Relaxed structures from a DFT study of an ordered monolayer of the alcohol C10H5F17O (R-OH → RO* + H*, R = 1H,1H,2H,2H-perfluorodecyl, H* on a surface anion) on bare tetragonal SrTiO3(001), TiO2-ended

They can include metastable forms, forms that only their symmetry keeps from distorting, and reference structures, such as a clean host or a free molecule. Many lattices were held, and may come from another functional. Learned potentials proposed many of the starting structures, and made any amorphous part.

A slab (10 C, 17 F, 5 H, 17 O, 4 Sr and 6 Ti atoms), relaxed in rev-vdW-DF2 with the first 10 atoms held:
59
Lattice="5.5023 0 0 0 5.5023 0 0 0 42" pbc="T T F"
O 1.368 1.44 1.019
O 4.113 1.425 1.011
O 1.376 4.192 1.007
O 4.133 4.176 1
Ti 2.747 2.672 1.094
Ti 5.495 5.42 1.092
Sr 5.501 2.709 2.84
Sr 2.739 5.46 2.839
O 5.492 0.015 2.94
O 2.755 2.787 2.94
O 1.496 1.261 4.821
Ti 5.467 0.017 4.875
O 4.25 1.474 4.914
O 1.296 4.044 4.927
Ti 2.688 2.731 5.001
O 4.068 4.226 5.033
Sr 2.709 0.018 6.867
O 0.154 0.138 6.891
O 2.661 2.622 6.894
Sr 5.44 2.791 6.882
O 4.072 4.208 8.623
Ti 5.403 0.007 8.702
O 4.291 1.423 8.815
O 1.275 3.972 8.824
Ti 2.736 2.884 9.034
O 1.593 1.095 9.203
H 2.179 0.505 9.724
O 3.109 2.983 10.823
H 5.145 3.368 10.794
C 4.342 3.079 11.5
H 4.62 2.094 11.914
F 0.637 5.423 12.139
H 3.643 4.986 12.274
C 4.209 4.109 12.631
C 0.064 4.586 13.099
F 0.929 3.526 13.261
H 3.654 3.678 13.477
F 1.929 1.219 14.186
F 4.679 0.949 14.253
C 5.497 5.365 14.45
C 1.34 0.362 15.069
F 2.15 4.779 15.243
F 4.906 4.528 15.356
F 0.357 2.148 16.309
F 3.082 2.506 16.262
C 1.188 1.077 16.464
C 2.528 1.586 17.101
F 3.372 0.523 17.225
F 0.628 0.19 17.335
F 1.528 3.318 18.409
F 4.257 3.689 18.358
C 2.365 2.245 18.522
C 3.698 2.746 19.166
F 4.557 1.693 19.297
F 1.816 1.332 19.374
C 3.553 3.387 20.587
F 2.717 4.447 20.566
F 4.778 3.811 20.979
F 3.1 2.487 21.486

A slab (10 C, 17 F, 5 H, 17 O, 4 Sr and 6 Ti atoms), relaxed in rev-vdW-DF2 with the first 10 atoms held:
59
Lattice="5.5023 0 0 0 5.5023 0 0 0 42" pbc="T T F"
O 1.368 1.44 1.019
O 4.113 1.425 1.011
O 1.376 4.192 1.007
O 4.133 4.176 1
Ti 2.747 2.672 1.094
Ti 5.495 5.42 1.092
Sr 5.501 2.709 2.84
Sr 2.739 5.46 2.839
O 5.492 0.015 2.94
O 2.755 2.787 2.94
O 4.252 1.531 4.903
Ti 2.757 2.726 4.873
O 1.261 4.021 4.933
O 3.98 4.276 4.859
O 1.496 1.296 5.002
Ti 5.466 5.455 5.004
O 2.913 2.841 6.891
Sr 5.494 2.751 6.868
O 5.403 5.404 6.897
Sr 2.721 5.499 6.891
O 1.324 1.449 8.633
Ti 2.663 2.73 8.701
O 1.553 4.161 8.791
O 4.028 1.2 8.88
Ti 5.501 0.121 9.049
O 4.36 3.828 9.173
H 4.936 3.241 9.708
O 0.395 0.153 10.836
H 2.426 5.235 10.781
C 1.635 0.014 11.5
H 1.916 0.984 11.949
F 3.443 3.131 12.167
H 0.966 3.574 12.216
C 1.503 4.456 12.603
C 2.861 3.999 13.092
F 3.723 5.067 13.22
H 0.919 4.857 13.443
F 4.696 1.865 14.25
F 1.954 2.19 14.316
C 2.79 3.271 14.471
C 4.133 2.773 15.099
F 4.965 3.85 15.215
F 2.219 4.151 15.349
F 0.33 0.629 16.35
F 3.122 1.07 16.434
C 3.986 2.124 16.527
C 5.324 1.601 17.159
F 0.698 2.644 17.217
F 3.467 3.065 17.366
F 1.525 5.009 18.46
C 5.175 1.01 18.61
F 4.305 5.462 18.565
C 1.008 0.496 19.243
F 1.896 1.532 19.311
F 4.676 1.977 19.433
F 0.038 4.364 20.725
C 0.881 5.417 20.691
F 2.109 5 21.082
F 0.448 0.854 21.559

A slab (10 C, 17 F, 5 H, 17 O, 4 Sr and 6 Ti atoms), relaxed in rev-vdW-DF2 with the first 10 atoms held:
59
Lattice="5.5023 0 0 0 5.5023 0 0 0 42" pbc="T T F"
O 1.368 1.44 1.019
O 4.113 1.425 1.011
O 1.376 4.192 1.007
O 4.133 4.176 1
Ti 2.747 2.672 1.094
Ti 5.495 5.42 1.092
Sr 5.501 2.709 2.84
Sr 2.739 5.46 2.839
O 5.492 0.015 2.94
O 2.755 2.787 2.94
O 1.499 1.277 4.881
Ti 2.73 2.715 4.87
O 1.253 4.01 4.863
O 4.224 1.516 4.996
O 3.992 4.258 4.952
Ti 5.5 5.449 5.005
Sr 5.473 2.726 6.892
O 2.613 2.845 6.901
O 0.124 5.477 6.887
Sr 2.738 5.482 6.855
O 4.001 1.325 8.732
Ti 2.726 2.684 8.721
O 4.291 4.052 8.756
O 1.271 1.613 8.89
Ti 5.347 0.038 9.068
O 1.697 4.42 9.139
H 2.297 5.042 9.604
O 5.309 5.416 10.894
H 0.2 3.38 11.027
C 5.402 4.231 11.666
H 4.411 3.998 12.093
F 2.201 2.458 12.429
H 1.802 4.973 12.409
C 0.92 4.437 12.796
C 1.385 3.108 13.352
F 0.313 2.269 13.584
H 0.487 5.048 13.601
F 3.324 3.972 14.394
F 3.362 1.195 14.55
C 2.189 3.255 14.684
C 2.609 1.938 15.415
F 1.419 3.989 15.546
F 1.476 1.244 15.727
F 4.594 2.795 16.417
F 4.529 0.049 16.697
C 3.431 2.161 16.739
C 3.789 0.848 17.52
F 2.702 2.958 17.573
F 2.63 0.208 17.844
F 0.259 1.732 18.539
C 4.602 1.083 18.846
F 0.251 4.495 18.829
C 4.971 5.28 19.624
F 3.86 1.865 19.685
F 3.828 4.606 19.94
F 1.377 0.715 20.768
C 0.247 0.003 20.964
F 0.582 4.291 21.462
F 4.979 0.643 21.87

A slab (20 C, 34 F, 10 H, 50 O, 12 Sr and 18 Ti atoms), relaxed in rev-vdW-DF2 with the first 30 atoms held:
144
Lattice="-5.5023 11.0046 0 -5.5023 -5.5023 0 0 0 42" pbc="T T F"
O -4.134 -4.062 1.019
O -6.871 -1.326 1
O -4.126 -1.311 1.007
O -1.369 -1.326 1
O -6.892 1.425 1.011
O -4.134 1.44 1.019
O -1.39 1.425 1.011
O -9.629 4.192 1.007
O -6.871 4.176 1
O -4.126 4.192 1.007
O -6.892 6.927 1.011
O -4.134 6.943 1.019
Ti -5.51 -0.082 1.092
Ti -8.258 2.672 1.094
Ti -2.755 2.672 1.094
Ti -5.51 5.42 1.092
Ti -8.258 8.175 1.094
Ti -5.51 10.922 1.092
Sr -5.503 -2.794 2.84
Sr -2.763 -0.042 2.839
Sr -5.503 2.709 2.84
Sr -8.266 5.46 2.839
Sr -2.763 5.46 2.839
Sr -5.503 8.211 2.84
O -2.747 -2.715 2.94
O -5.512 0.015 2.94
O -0.01 0.015 2.94
O -8.249 2.787 2.94
O -2.747 2.787 2.94
O -5.512 5.518 2.94
O -4 1.253 4.846
O -4.265 -1.49 4.889
O -1.512 -1.241 4.921
Ti -5.496 -0.032 4.893
O -6.737 1.516 4.941
O -1.247 1.518 4.913
Ti -8.28 2.702 4.895
O -9.743 3.99 4.909
O -4.265 4.03 4.896
O -7.009 4.274 4.921
Ti -5.533 5.45 4.896
O -9.483 6.763 4.89
O -3.992 6.758 4.904
Ti -8.261 8.219 4.905
O -6.984 -1.221 5.018
Ti -2.762 2.7 4.996
O -6.749 7.035 4.961
Ti -5.514 10.964 4.973
O -10.98 5.521 6.848
Sr -5.528 -2.856 6.877
O -2.853 -2.664 6.903
Sr -2.679 -0.009 6.887
O -5.286 0.104 6.944
O -2.865 2.702 6.878
O -8.235 2.754 6.881
Sr -5.48 2.753 6.9
Sr -8.313 5.488 6.923
O -5.494 5.489 6.886
Sr -2.802 5.456 6.913
Sr -5.53 8.274 6.958
O -6.724 -1.427 8.609
Ti -5.63 0.032 8.74
Ti -8.342 2.769 8.719
Ti -5.475 5.41 8.736
O -4.22 -3.957 8.818
O -6.926 1.313 8.817
O -1.526 1.314 8.758
O -9.546 4.197 8.759
O -4.057 4.225 8.811
O -6.956 6.838 8.754
O -4.171 6.959 8.844
Ti -8.241 8.128 8.764
O -6.843 9.594 8.78
O -6.796 4.068 8.904
Ti -2.592 2.772 9.047
Ti -5.576 10.923 9.029
O -3.948 -1.079 9.228
O -4.33 1.602 9.235
H -3.323 -0.509 9.729
H -4.918 2.251 9.679
H -8.403 5.728 10.646
O -2.472 3.132 10.847
O -10.959 5.512 10.849
H -2.874 5.168 10.92
F -7.864 8.141 11.277
H -4.824 -3.606 11.35
F -6.056 0.421 11.496
F -5.811 6.146 11.468
C -2.872 4.27 11.568
C -4.715 -4.65 11.69
C -8.727 5.95 11.675
H -3.911 4.128 11.931
F -4.562 8.187 12.082
F -5.242 -1.512 12.201
C -7.893 7.079 12.208
H -8.555 5.053 12.287
C -6.1 -0.497 12.55
C -6.418 6.729 12.555
H -5.111 -4.721 12.716
C -7.506 -0.999 12.802
F -3.517 0.928 12.767
C -5.515 7.955 13.034
F -6.279 9.071 13.166
H -8.011 -0.262 13.443
H -1.913 3.573 13.379
F -8.437 7.587 13.368
F -6.466 5.773 13.537
C -5.531 0.223 13.821
C -3.984 0.374 13.925
F -6.099 1.47 13.894
F -8.219 3.301 13.935
F -3.439 -0.865 14.075
F -4.089 6.53 14.302
F -1.263 1.192 14.434
C -4.786 7.706 14.401
F -3.694 2.588 14.746
F -9.893 4.54 14.709
C -9.271 3.33 14.809
F -5.941 -0.496 14.915
C -3.526 1.288 15.133
F -5.724 7.595 15.385
C -2.034 1.053 15.559
F -4.851 -3.042 15.714
F -6.375 3.647 15.904
F -1.904 -0.218 16.035
F -7.749 5.386 16.07
F -4.308 1.06 16.229
C -8.694 3.186 16.263
F -1.861 3.304 16.41
F -8.283 1.898 16.455
C -7.475 4.136 16.546
C -1.495 2.019 16.682
C -5.439 -3.522 16.847
F -5.049 -4.817 17.037
F -9.684 3.469 17.159
F -2.069 1.647 17.864
F -3.52 -2.752 17.997
C -4.871 -2.688 18.043
F -5.246 -1.393 17.953
C -7.107 4.285 18.059
F -5.934 4.95 18.152
F -6.966 3.07 18.636
F -8.051 4.985 18.722
F -5.287 -3.186 19.226

A slab (20 C, 34 F, 10 H, 50 O, 12 Sr and 18 Ti atoms), relaxed in rev-vdW-DF2 with the first 30 atoms held:
144
Lattice="-5.5023 11.0046 0 -5.5023 -5.5023 0 0 0 42" pbc="T T F"
O -4.134 -4.062 1.019
O -6.871 -1.326 1
O -4.126 -1.311 1.007
O -1.369 -1.326 1
O -6.892 1.425 1.011
O -4.134 1.44 1.019
O -1.39 1.425 1.011
O -9.629 4.192 1.007
O -6.871 4.176 1
O -4.126 4.192 1.007
O -6.892 6.927 1.011
O -4.134 6.943 1.019
Ti -5.51 -0.082 1.092
Ti -8.258 2.672 1.094
Ti -2.755 2.672 1.094
Ti -5.51 5.42 1.092
Ti -8.258 8.175 1.094
Ti -5.51 10.922 1.092
Sr -5.503 -2.794 2.84
Sr -2.763 -0.042 2.839
Sr -5.503 2.709 2.84
Sr -8.266 5.46 2.839
Sr -2.763 5.46 2.839
Sr -5.503 8.211 2.84
O -2.747 -2.715 2.94
O -5.512 0.015 2.94
O -0.01 0.015 2.94
O -8.249 2.787 2.94
O -2.747 2.787 2.94
O -5.512 5.518 2.94
O -7.012 -1.222 4.886
O -1.521 -1.236 4.898
Ti -5.548 -0.041 4.897
O -6.726 1.52 4.879
O -1.254 1.529 4.883
Ti -8.257 2.734 4.901
Ti -2.758 2.705 4.89
O -4.242 4.004 4.917
O -7.02 4.259 4.924
O -9.502 6.774 4.906
O -3.987 6.76 4.892
O -6.749 7.037 4.903
Ti -8.232 8.222 4.903
O -4.268 -1.464 4.967
O -4.002 1.266 5.015
O -9.742 3.988 4.959
Ti -5.522 5.49 4.981
Ti -5.503 10.97 4.986
Sr -5.462 -2.833 6.883
Sr -2.659 -0.058 6.925
O -0.044 0.019 6.851
O -8.156 2.633 6.904
Sr -5.526 2.838 6.861
O -2.636 2.829 6.891
O -5.518 5.494 6.857
Sr -2.853 5.528 6.853
O -8.254 8.244 6.881
O -5.717 -0.017 6.969
Sr -8.243 5.516 6.961
Sr -5.493 8.256 6.987
Ti -2.828 2.716 8.706
O -9.569 4.155 8.711
O -3.967 4.179 8.748
O -4.216 -4.052 8.797
O -4.133 -1.31 8.802
Ti -5.397 -0.019 8.757
O -1.495 1.333 8.81
O -4.274 1.463 8.784
Ti -8.289 2.87 8.763
O -6.802 3.949 8.812
O -6.959 6.801 8.815
O -4.181 6.917 8.8
Ti -8.154 8.218 8.759
O -6.884 9.555 8.799
Ti -5.489 -5.393 9.032
Ti -5.421 5.56 9.042
O -6.737 -1.593 9.334
O -7.077 1.082 9.259
H -6.122 -2.265 9.701
H -7.716 0.513 9.741
H -2.58 -0.362 10.686
H -5.613 3.245 10.899
O -5.39 5.302 10.856
O -5.536 10.928 10.852
F -3.18 -2.755 11.249
H -6.105 9.003 11.317
F -8.641 2.556 11.423
H -7.747 4.765 11.4
C -5.685 4.122 11.567
F -5.125 -0.702 11.701
C -2.233 -0.597 11.705
C -6.238 10.04 11.681
C -7.106 4.254 12.139
F -6.269 -2.88 12.203
C -3.043 -1.748 12.233
H -2.402 0.286 12.339
H -4.955 3.995 12.389
C -7.761 2.924 12.46
F -6.854 1.892 12.563
C -4.472 -1.364 12.713
H -5.829 10.099 12.701
H -7.089 4.891 13.034
C -5.4 -2.554 13.209
F -2.415 -2.344 13.302
F -5.182 7.487 13.293
F -4.645 -3.65 13.493
F -4.297 -0.471 13.734
F -3.501 6.111 13.735
C -8.568 2.959 13.793
F -9.266 4.139 13.833
F -2.898 2.429 13.993
C -4.075 7.302 14.07
F -6.839 -0.977 14.247
C -6.237 -2.18 14.48
F -1.358 1.021 14.75
F -7.642 2.966 14.807
C -1.853 2.289 14.866
F -5.864 5.345 15.03
F -6.894 7.29 15.373
F -5.382 -2.069 15.541
C -4.524 7.234 15.582
C -5.879 6.482 15.792
F -4.749 2.479 15.998
F -3.717 0.513 16.108
F -4.669 8.503 16.065
C -2.386 2.484 16.335
F -3.555 6.594 16.3
F -8.243 5.179 16.463
C -3.755 1.78 16.616
F -2.534 3.82 16.575
F -1.459 1.977 17.2
C -6.164 6.065 17.278
F -5.449 4.938 17.557
C -7.687 5.788 17.551
F -8.318 6.977 17.761
C -4.123 1.657 18.133
F -5.753 7.06 18.116
F -5.418 1.281 18.234
F -7.592 3.597 18.531
F -3.356 0.726 18.739
F -3.961 2.839 18.768
C -7.963 4.87 18.784
F -9.288 4.886 19.052
F -7.291 5.323 19.868

A slab (20 C, 34 F, 10 H, 50 O, 12 Sr and 18 Ti atoms), relaxed in rev-vdW-DF2 with the first 30 atoms held:
144
Lattice="-5.5023 11.0046 0 -5.5023 -5.5023 0 0 0 42" pbc="T T F"
O -4.134 -4.062 1.019
O -6.871 -1.326 1
O -4.126 -1.311 1.007
O -1.369 -1.326 1
O -6.892 1.425 1.011
O -4.134 1.44 1.019
O -1.39 1.425 1.011
O -9.629 4.192 1.007
O -6.871 4.176 1
O -4.126 4.192 1.007
O -6.892 6.927 1.011
O -4.134 6.943 1.019
Ti -5.51 -0.082 1.092
Ti -8.258 2.672 1.094
Ti -2.755 2.672 1.094
Ti -5.51 5.42 1.092
Ti -8.258 8.175 1.094
Ti -5.51 10.922 1.092
Sr -5.503 -2.794 2.84
Sr -2.763 -0.042 2.839
Sr -5.503 2.709 2.84
Sr -8.266 5.46 2.839
Sr -2.763 5.46 2.839
Sr -5.503 8.211 2.84
O -2.747 -2.715 2.94
O -5.512 0.015 2.94
O -0.01 0.015 2.94
O -8.249 2.787 2.94
O -2.747 2.787 2.94
O -5.512 5.518 2.94
O -4.266 -1.491 4.878
O -7.013 -1.211 4.876
O -1.517 -1.239 4.923
Ti -5.519 -0.05 4.886
O -6.733 1.515 4.944
O -1.249 1.517 4.915
Ti -8.278 2.715 4.894
O -9.744 3.984 4.909
O -4.275 4.02 4.891
O -7.014 4.278 4.912
Ti -5.529 5.457 4.894
O -9.484 6.763 4.898
O -3.988 6.754 4.91
Ti -8.268 8.221 4.91
O -4.013 1.258 4.994
Ti -2.746 2.721 4.996
O -6.748 7.034 4.97
Ti -5.524 10.964 4.981
Sr -5.547 -2.856 6.907
O -2.85 -2.661 6.912
O -5.525 -0.155 6.939
Sr -2.704 -0.008 6.923
O -8.208 2.752 6.881
Sr -5.477 2.767 6.881
O -2.697 2.871 6.877
O -10.969 5.503 6.851
Sr -8.309 5.486 6.921
O -5.48 5.463 6.882
Sr -2.781 5.486 6.877
Sr -5.526 8.28 6.962
Ti -5.538 0.124 8.743
O -1.472 1.31 8.731
O -4.199 1.419 8.711
Ti -8.342 2.777 8.722
Ti -5.461 5.404 8.73
O -6.936 6.815 8.745
O -4.207 -3.958 8.837
O -6.943 1.234 8.847
O -9.52 4.192 8.77
O -3.985 4.224 8.804
O -4.164 6.951 8.809
Ti -8.222 8.121 8.769
O -6.824 9.578 8.795
O -6.759 4.047 8.874
Ti -0.097 -0.047 9.038
Ti -2.801 2.651 9.027
O -6.514 -1.592 9.083
O -3.906 -1.162 9.322
H -5.968 -2.146 9.683
H -3.23 -0.581 9.734
H -8.397 5.688 10.581
O -2.789 2.775 10.855
O -10.946 5.524 10.862
H -3.148 4.759 11.327
F -7.784 8.044 11.318
F -5.757 5.974 11.354
H -4.744 -3.656 11.511
C -8.669 5.851 11.636
C -10.154 6.272 11.743
F -5.563 -1.356 11.84
C -3.12 3.759 11.803
F -4.533 8.073 11.9
H -4.133 3.549 12.195
H -8.482 4.916 12.183
C -7.796 6.939 12.193
F -6.756 0.397 12.486
C -6.314 6.555 12.473
H -5.012 -4.887 12.776
C -6.416 -0.896 12.837
C -5.371 7.755 12.931
C -2.144 3.736 12.991
H -1.818 2.702 13.159
F -6.129 8.846 13.224
F -4.299 1.063 13.405
F -6.338 5.587 13.44
F -8.293 7.394 13.398
F -3.292 -0.905 13.479
F -7.91 2.919 13.63
H -2.662 4.075 13.903
F -3.829 6.253 13.952
C -4.194 -0.102 14.11
C -5.58 -0.833 14.151
C -4.497 7.424 14.189
F -9.496 4.258 14.413
C -8.928 3.022 14.535
F -5.347 -2.123 14.556
F -1.57 0.929 14.614
F -6.357 -0.207 15.096
F -5.326 7.261 15.26
F -6.076 3.468 15.441
C -3.664 0.245 15.559
F -1.634 -0.99 15.725
C -2.105 0.29 15.698
F -4.164 1.468 15.911
C -8.341 2.903 15.987
F -7.461 5.119 15.995
F -7.978 1.607 16.205
C -7.106 3.828 16.26
F -4.864 -4.813 16.368
F -4.117 -0.688 16.443
F -1.696 2.388 16.764
F -9.317 3.244 16.877
C -1.637 1.044 17
C -5.692 -4.831 17.456
C -6.559 3.789 17.726
F -5.468 4.586 17.788
F -4.827 -2.663 18.033
F -2.488 0.742 18.023
F -5.715 10.42 17.986
F -6.2 2.535 18.076
C -5.074 -3.887 18.537
F -7.477 4.246 18.603
F -9.408 6.581 18.958
F -5.907 -3.769 19.596

A slab (10 C, 17 F, 5 H, 33 O, 8 Sr and 12 Ti atoms), relaxed in rev-vdW-DF2 with the first 20 atoms held:
85
Lattice="5.5023 0 0 0 11.0046 0 0 0 42" pbc="T T F"
O 1.368 1.44 1.019
O 4.113 1.425 1.011
O 1.376 4.192 1.007
O 4.133 4.176 1
O 1.368 6.943 1.019
O 4.113 6.927 1.011
O 1.376 9.694 1.007
O 4.133 9.678 1
Ti 2.747 2.672 1.094
Ti 5.495 5.42 1.092
Ti 2.747 8.175 1.094
Ti 5.495 10.922 1.092
Sr 5.501 2.709 2.84
Sr 2.739 5.46 2.839
Sr 5.501 8.211 2.84
Sr 2.739 10.963 2.839
O 5.492 0.015 2.94
O 2.755 2.787 2.94
O 5.492 5.518 2.94
O 2.755 8.289 2.94
O 1.511 6.757 4.84
O 1.515 1.266 4.877
O 4.259 1.545 4.903
Ti 2.75 2.675 4.906
O 1.238 4.029 4.932
Ti 5.501 5.455 4.901
O 4.264 7.044 4.913
Ti 2.747 8.199 4.891
O 1.24 9.497 4.919
O 4.002 4.298 4.967
O 3.968 9.764 4.993
Ti 5.492 10.953 4.999
O 0.027 0.049 6.86
Sr 5.499 2.665 6.943
O 2.699 2.755 6.87
Sr 2.752 5.456 6.89
O 0.068 5.667 6.916
O 2.634 8.106 6.915
Sr 0.008 8.296 6.891
Sr 2.749 10.991 6.982
Ti 2.752 2.674 8.742
O 4.165 4.106 8.718
Ti 5.464 5.392 8.748
Ti 2.852 8.267 8.747
O 4.129 9.578 8.702
O 4.047 1.38 8.778
O 1.317 1.474 8.828
O 1.411 4.275 8.817
O 1.393 9.664 8.818
O 3.984 6.83 8.91
Ti 0.081 10.966 9.035
O 1.146 7.069 9.303
H 0.517 7.727 9.671
H 5.213 2.557 10.714
O 5.371 0.02 10.854
F 2.773 3.182 11.163
H 3.444 0.647 11.25
F 4.865 5.08 11.495
C 4.471 0.739 11.656
C 4.898 2.218 11.714
F 2.243 5.77 11.947
C 3.761 3.084 12.173
H 0.248 2.344 12.402
C 4.191 4.53 12.563
F 4.438 7.428 12.641
H 4.476 0.318 12.672
F 1.97 8.423 12.713
C 3.06 5.518 13.01
F 3.11 2.535 13.253
F 5.079 4.402 13.597
C 3.591 6.884 13.565
F 1.708 10.884 13.73
C 2.468 7.94 13.889
F 2.34 4.912 13.999
F 4.118 9.619 14.119
F 1.463 7.33 14.578
F 4.282 6.638 14.716
C 3.001 9.143 14.745
C 2.002 10.328 14.94
F 3.743 0.905 15.494
F 0.857 9.846 15.504
F 1.648 1.501 15.805
C 2.521 0.47 15.876
F 3.341 8.697 15.99
F 2.589 0.051 17.157

A slab (10 C, 17 F, 5 H, 33 O, 8 Sr and 12 Ti atoms), relaxed in rev-vdW-DF2 with the first 20 atoms held:
85
Lattice="5.5023 0 0 0 11.0046 0 0 0 42" pbc="T T F"
O 1.368 1.44 1.019
O 4.113 1.425 1.011
O 1.376 4.192 1.007
O 4.133 4.176 1
O 1.368 6.943 1.019
O 4.113 6.927 1.011
O 1.376 9.694 1.007
O 4.133 9.678 1
Ti 2.747 2.672 1.094
Ti 5.495 5.42 1.092
Ti 2.747 8.175 1.094
Ti 5.495 10.922 1.092
Sr 5.501 2.709 2.84
Sr 2.739 5.46 2.839
Sr 5.501 8.211 2.84
Sr 2.739 10.963 2.839
O 5.492 0.015 2.94
O 2.755 2.787 2.94
O 5.492 5.518 2.94
O 2.755 8.289 2.94
O 1.518 1.268 4.923
O 4.251 1.552 4.947
Ti 2.74 2.696 4.894
O 1.234 4.012 4.862
O 3.992 4.301 4.929
Ti 5.496 5.451 4.902
O 1.522 6.749 4.882
Ti 2.737 8.22 4.894
O 1.232 9.485 4.899
O 3.961 9.778 4.93
O 4.271 7.029 4.976
Ti 5.482 10.943 5.007
Sr 5.496 2.68 6.907
O 2.675 2.903 6.884
O 0.128 5.455 6.922
Sr 2.747 5.519 6.869
O 2.705 8.239 6.891
O 0.023 10.984 6.863
Sr 5.474 8.292 6.969
Sr 2.723 10.956 6.971
O 4.088 1.353 8.689
Ti 2.783 2.631 8.711
Ti 2.667 8.265 8.745
O 1.351 1.51 8.775
O 4.287 4.077 8.833
Ti 5.406 5.549 8.77
O 4.117 6.839 8.783
O 4.154 9.58 8.836
O 1.423 9.666 8.803
O 1.394 6.905 8.915
Ti 5.451 10.923 9.064
O 1.617 4.281 9.262
H 2.224 4.946 9.653
H 5.261 2.876 10.55
O 0.035 0.21 10.862
F 5.45 5.582 11.283
H 1.551 1.455 11.495
C 5.124 2.467 11.563
C 0.495 1.215 11.73
H 4.064 2.18 11.682
F 3.477 4.648 11.709
C 4.699 4.908 12.247
F 3.015 7.24 12.159
F 5.077 8.003 12.48
C 5.418 3.547 12.572
F 1.266 3.814 12.649
H 0.453 0.843 12.767
F 2.535 9.834 12.938
C 4.042 7.335 13.063
C 4.518 5.883 13.451
F 5.026 3.162 13.842
F 4.519 10.284 13.817
C 3.317 9.683 14.047
F 2.667 1.487 14.059
F 0.215 5.975 14.095
F 3.589 5.349 14.296
C 3.546 8.157 14.307
F 2.356 7.645 14.739
F 1.276 10.204 15.178
C 2.865 0.953 15.29
F 4.485 8.019 15.289
C 2.619 10.413 15.255
F 4.12 1.226 15.698
F 1.994 1.521 16.151
F 3.069 9.906 16.44

A slab (10 C, 17 F, 5 H, 33 O, 8 Sr and 12 Ti atoms), relaxed in rev-vdW-DF2 with the first 20 atoms held:
85
Lattice="5.5023 0 0 0 11.0046 0 0 0 42" pbc="T T F"
O 1.368 1.44 1.019
O 4.113 1.425 1.011
O 1.376 4.192 1.007
O 4.133 4.176 1
O 1.368 6.943 1.019
O 4.113 6.927 1.011
O 1.376 9.694 1.007
O 4.133 9.678 1
Ti 2.747 2.672 1.094
Ti 5.495 5.42 1.092
Ti 2.747 8.175 1.094
Ti 5.495 10.922 1.092
Sr 5.501 2.709 2.84
Sr 2.739 5.46 2.839
Sr 5.501 8.211 2.84
Sr 2.739 10.963 2.839
O 5.492 0.015 2.94
O 2.755 2.787 2.94
O 5.492 5.518 2.94
O 2.755 8.289 2.94
O 1.532 6.735 4.834
O 1.531 1.253 4.869
O 4.264 1.533 4.907
Ti 2.712 2.702 4.902
O 1.266 4.018 4.933
Ti 5.472 5.495 4.903
O 4.276 7.017 4.923
Ti 2.701 8.233 4.896
O 1.255 9.482 4.914
O 4.031 4.274 4.985
O 3.986 9.743 5
Ti 5.459 10.993 5.002
O 0.053 0.046 6.846
O 2.714 2.737 6.883
Sr 2.719 5.47 6.87
O 0.113 5.634 6.925
O 2.643 8.085 6.916
Sr 5.454 8.326 6.911
Sr 2.718 0.028 6.981
Sr 5.468 2.698 6.959
Ti 2.672 2.737 8.748
O 4.161 4.127 8.748
Ti 2.766 8.359 8.743
O 4.088 9.621 8.684
O 1.413 1.361 8.837
O 4.144 1.377 8.791
Ti 5.394 5.478 8.758
O 1.343 9.529 8.793
O 1.412 4.128 8.857
O 4.205 6.891 8.888
Ti 5.473 0.038 9.055
O 1.542 6.738 9.332
H 2.177 6.072 9.677
H 5.233 2.59 10.763
O 5.342 0.044 10.878
H 3.438 0.721 11.3
F 2.834 3.281 11.312
F 4.946 5.122 11.536
C 4.47 0.778 11.7
C 4.944 2.243 11.768
F 2.432 5.906 12.15
C 3.854 3.14 12.278
H 0.32 2.328 12.427
H 4.472 0.34 12.709
C 4.347 4.573 12.651
F 4.789 7.412 12.892
F 2.362 8.526 12.896
C 3.273 5.583 13.182
F 3.236 2.603 13.385
F 5.308 4.427 13.613
C 3.88 6.905 13.775
F 2.024 10.933 13.992
C 2.806 8.015 14.082
F 2.554 4.976 14.167
F 4.481 9.672 14.331
F 1.756 7.445 14.742
F 4.518 6.587 14.939
C 3.364 9.193 14.957
C 2.374 10.381 15.189
F 4.107 1.003 15.625
F 1.253 9.903 15.805
C 2.931 0.529 16.095
F 2.027 1.535 16.101
F 3.711 8.717 16.188
F 3.108 0.101 17.363
